* β-gallium(III) oxide, nearest-neighbor Fe$_{\mathrm{Ga}}$–S$_{\mathrm{O}}$ pair, charge state +2, S = 5/2, at the O site coordinated by 3 Ga (mean bond length 1.91 Å) and the Ga site coordinated by 6 O (mean bond length 2.00 Å), approximately C1 symmetry: PBEsol on HSE06 geometries summed spin population Σρ(Fe) 3.96 electrons, summed spin population Σρ(Ga) 0.07 electrons, summed spin population Σρ(O) 0.89 electrons, summed spin population Σρ(S) 0.09 electrons
* wurtzite gallium nitride, nearest-neighbor Fe$_{\mathrm{Ga}}$–S$_{\mathrm{N}}$ pair, charge q = 0, electron spin 2, symmetry ≈ Cs: HSE06 summed spin population Σρ(Fe) 3.58 electrons, summed spin population Σρ(Ga) 0.07 electrons, summed spin population Σρ(N) 0.29 electrons, summed spin population Σρ(S) 0.05 electrons